[GGA-PBEsol] SnGe3O8 (space group C2), Ga substituting for Ge (site 2 of 2), 1 in 6: lattice constant a = 7.119 Å, lattice constant b = 7.089 Å, lattice constant c = 7.484 Å, mean distance from the doped site to its 4 nearest neighbours = 1.833 Å, change in volume per atom = 2.455 %
[GGA-PBEsol] Mn2IrGa (space group P4/mmm), Zn substituting for Ga, 1 in 8 (remark: not the ground state): lattice constant a = 3.658 Å, lattice constant c = 3.824 Å, mean distance from the doped site to its 12 nearest neighbours = 2.623 Å, change in volume per atom = -0.235 %
[r²SCAN] Hf2PdNi3Al2 (space group P3m1): lattice constant a = 4.100 Å, lattice constant c = 8.179 Å
[r²SCAN] FeSi-type ruthenium monosilicide (space group P2_13), Ir-on-Ru substitution, 12.5% Ir: lattice constant a = 4.714 Å, mean distance from the doped site to its 13 nearest neighbours = 2.711 Å, change in volume per atom = 0.586 %
[r²SCAN] InNH5OF4 (space group P-1) (remark: doubtful): lattice constant a = 5.753 Å, lattice constant b = 6.190 Å
[r2SCAN+D3(BJ)] ZrVI6 (space group P-31m) (remark: not the ground state): lattice constant a = 7.213 Å, lattice constant c = 6.745 Å
[r2SCAN+D3(BJ)] SnGeSSe3 (space group Cm): lattice constant a = 13.79 Å, lattice constant b = 3.678 Å, lattice constant c = 12.68 Å, density = 5.344 g/cm³, mean distance to the nearest neighbour = 2.541 Å, β of the conventional cell = 117.2 °
[r2SCAN+D3(BJ)] InSb3SeTe5 (space group R3m): lattice constant a = 4.224 Å, lattice constant c = 60.52 Å
[r²SCAN] ZrTi3Se8, Al-on-Ti substitution in a sheet, 1 in 9: lattice constant a = 7.244 Å, height between the outermost atoms = 3.110 Å, mean distance from the doped site to its 6 nearest neighbours = 2.577 Å, change in area per atom = -0.296 %
[r²SCAN] Ag7Al (space group Fm-3m), Ga-on-Al substitution, 1 in 4: lattice constant a = 8.166 Å, mean distance from the doped site to its 12 nearest neighbours = 2.900 Å, change in volume per atom = 0.107 %
[r²SCAN] Pb4Sn2SeTe5 (space group P3m1): lattice constant a = 4.540 Å
[r²SCAN] Cd4Hg3Te7 (space group C2), Al substituting for Cd (site 3 of 4), 1 in 8: lattice constant a = 6.563 Å, lattice constant b = 45.92 Å, lattice constant c = 4.642 Å, mean distance from the doped site to its 4 nearest neighbours = 2.671 Å, change in volume per atom = -0.060 %